At the GGA-PBEsol level, NaGeB<sub>3</sub> (R-3m) shows a change of the gap with temperature near 300 K at a fixed lattice of -0.405 meV/K, an electronic permittivity in PBEsol of 7.50, a static permittivity in PBEsol of 11.4 and a mean energy of the polar phonons in PBEsol of 29 meV.